{"compound": "β-Ga2O3", "space_group": "C2/m", "system": "magnesium substituting for gallium (Mg_Ga), charge +1, spin 1, on the Ga site with 6 O at a mean 2.00 Å, about C1 symmetry, nucleus: Ga with 4 O at 1.81 to 1.90 Å, 3.34 Å from the atom with the most spin", "method": "PBEsol on HSE06 geometries", "net spin within the atom's Voronoi cell [electrons]": -0.003}
{"compound": "amorphous multicomponent oxide with In, Ga and Zn cations in a mole ratio of 1:1:4", "system": "O atom (bonded to 2 In and 2 Zn at 1.95 to 2.22 Å), no defects, quench #3", "method": "r2SCAN", "remark": "such values missed their lab check; a learned potential made the glass", "NQCC C_Q for ¹⁷O [MHz]": -2.01, "electric field gradient asymmetry parameter": 0.53}
{"compound": "triclinic intermetallic Rh3Ga5", "space_group": "P-1", "system": "r2SCAN-relaxed structure, a < b < c", "method": "LAK", "mean Fermi velocity vF [×10⁵ m/s]": 3.38}
{"compound": "amorphous multicomponent oxide with In, Ga and Zn cations in a mole ratio of 2:2:1", "system": "O atom (bonded to 1 In, 1 Ga and 1 Zn at 1.80 to 2.09 Å) (the lower in coupling of 2 such), no defects, quench #4", "method": "LAK on r²SCAN geometries", "remark": "such values missed their lab check; a learned potential made the glass", "NQCC C_Q for ¹⁷O [MHz]": 4.36}
{"compound": "AlCl3 + Si2H6 → AlHCl2 + SiH3SiH2Cl (gas-phase ligand exchange)", "method": "r²SCAN-D4//ωB97X-D3(BJ)", "remark": "not checked against measurements", "ΔH_rxn at 298 K [kJ/mol]": 63.6}
{"compound": "ferroelectric orthorhombic HfO2", "system": "tungsten in an interstitial position (W_i), in the lowest-energy configuration along its migration path", "method": "r2SCAN", "remark": "not checked against measurements", "minimum principal component of the elastic dipole tensor, charge state +2, Fermi level at the valence band maximum (positive for expansion) [eV]": 16.0, "median eigenvalue of Pij for q = +2 and EF = Ev (positive = lattice expansion) [eV]": 24.2, "highest elastic dipole principal value for the defect with charge +2, Fermi level at the top of the valence band (expansion positive) [eV]": 29.1}
{"compound": "gas-phase reaction Al(CH2CHCH2)(CH3)2 → Al(CH2CHCH2)(CH3) + CH3", "method": "ωB97M-V//PBE0-D3(BJ)", "remark": "not checked against measurements", "enthalpy of reaction at 298 K [kJ/mol]": 344.1}
{"compound": "isolated neutral W–Pt atom pair", "system": "lowest state found, impact parameter b = 0, vs. Ecm", "method": "scalar-relativistic Hartree-Fock", "remark": "not checked against measurements; lacks spin-orbit coupling, which matters here", "minimum internuclear distance at a collision energy of 1 eV [Å]": 2.120, "minimum internuclear distance at a collision energy of 3 eV [Å]": 1.950, "minimum internuclear distance at a collision energy of 10 eV [Å]": 1.717, "minimum internuclear distance at a collision energy of 30 eV [Å]": 1.484, "minimum internuclear distance at a collision energy of 100 eV [Å]": 1.227}